Computed values

At the r²SCAN level, L12 Hf₃Al shows a volume per atom of 20.1 A^3/atom.

According to the study of doping limits (r2SCAN, against HSE06's band edges), LiMg14InS16 [I4/mmm] has an E_pin(p-type) − E_VBM of 1.12 eV, an n-type doping limit below the conduction band minimum of 1.05 eV and a minimum of the electron and hole doping limits of 1.05 eV.

At the r2SCAN+rVV10 level, Pd1 Te4 [Pmna, No. 53] shows a density of 7.29 g cm⁻³, a signed distance to the hull of all other phases (positive above) of 69 meV atom⁻¹, a cohesion energy of 3.03 eV/atom and an electronic DOS g(EF) of 0.38 per eV per atom.

At the r²SCAN level, the (110) surface plane of Cu1 Ga4 Li2 [P4/mmm, No. 123] shows a workfunction of 3.93 eV.

According to r²SCAN, the (301) surface of Li2Mg11Cd4Ge2Te18 [C222] has a specific surface energy of 0.30 J/m^2.

According to r2SCAN+rVV10, Gd2 Na1 O2 [I4/mmm, No. 139] has a density of 4.85 g cm⁻³, a signed distance to the hull of all other phases (positive above) of 114 meV atom⁻¹, a cohesion energy of 5.48 eV/atom and an electronic DOS g(EF) of 0.25 per eV per atom.

According to r²SCAN, the (213̄0) surface plane of C1 La3 Sb1 [P6₃/mmc, No. 194] has a specific surface energy of 0.63 J/m^2.

According to r²SCAN, Ir1 Ni1 Si1 [F4̄3m, No. 216] has an elastic shear modulus of 88 GPa and an elastic modulus of 234 GPa.

According to r²SCAN, Er1 In1 Ni1 [P6̄2m, No. 189] has a volume per atom of 19.4 A^3/atom.

At the r²SCAN level, C1 Co1 Np1 [P4₂/mmc, No. 131] shows a formation energy from the elements of -0.16 eV/atom.

At the r²SCAN level, Ni5 Zr1 [P6/mmm, No. 191] shows a spin polarization of the current (negative for minority spin) of 2 %, a smallest principal plasma frequency of 3.86 eV, a largest plasma energy ħω_p along any direction of 4.61 eV, a ρ × λ of 10.1 10⁻¹⁶ Ω m², a (ρλ)_min (best transport axis) of 7.9 10⁻¹⁶ Ω m² and a ρλ along the worst axis of 11.7 10⁻¹⁶ Ω m².

At the band alignment in G0W0 (on r2SCAN's bands) level, the (010) surface plane of Ca1 Cs1 Nd1 Te3 [Pmmn, No. 59] (remark: about 2.3 eV more on a face of like energy; 4f levels left out) shows an E_vac − E_VBM at the G0W0 level of 2.86 eV and a G0W0 electron affinity of the most stable surface of 0.32 eV.

According to r²SCAN, BaAg5 [P6/mmm] has a formation energy from the elements of -0.16 eV/atom.

At the r2SCAN+rVV10 level, O3 Rb2 Th1 [C2/m, No. 12] shows an elastic shear modulus of 29 GPa and an elastic modulus of 75 GPa.

At the r²SCAN level, the (001) surface plane of Al1 Fe1 N1 [P4/nmm, No. 129] shows a specific surface energy of 1.33 J/m^2.

At the r²SCAN level, the (102) surface of Zr2AgH3 [P4/nmm] shows a workfunction of 3.96 eV.

According to G0W0@r2SCAN, C1 Lu2 N2 O2 [P3̄m1, No. 164] has a smallest direct energy gap from single-shot GW with r²SCAN orbitals and eigenvalues of 5.92 eV and an offset of the smallest direct gap above the band gap in G0W0 starting from r2SCAN of 0.00 eV.

According to r²SCAN, Mo36N19 [Cm] has a bulk modulus K of 316 GPa.

According to r2SCAN+rVV10, Ba4 Na2 O5 [P3̄m1, No. 164] has a density of 5.36 g cm⁻³, a signed distance to the hull of all other phases (positive above) of 3 meV atom⁻¹ and a cohesion energy of 4.74 eV/atom.

At the r2SCAN+rVV10 level, Co2 Ru1 Sc8 [C2/m, No. 12] shows a volume per atom of 19.2 A^3/atom.

At the r²SCAN level, hafnium carbide [P6₃/mmc, No. 194] shows an elastic shear modulus of 178 GPa and an elastic modulus of 429 GPa. As measured, HfC (Fm-3m) has a Young's modulus of 410 GPa (reference value at or below room temperature). As measured, HfC (rock salt, Fm-3m) has a shear modulus of 179 GPa.

According to r²SCAN, the (111) surface of Co2VSi [Fm-3m] has a workfunction of 4.84 eV.

At the r²SCAN level, Ba7 O32 Ru8 [P4̄, No. 81] shows a ⟨γ⟩_Wulff of 0.36 J/m^2, a largest {hkl} Wulff area fraction of 38 %, a flatness of the equilibrium crystal shape of 1.69, an elongation of the equilibrium morphology of 1, a Wulff shape sphericity Ψ of 0.88 and an energy of formation for a particle 5 nanometres in size of -1.630 eV/atom.

According to r²SCAN, the (001) surface of Rh2Ti3Cl18 [I4122] has a r2SCAN-calculated energy of nondissociative adsorption of H₂ of -0.61 eV.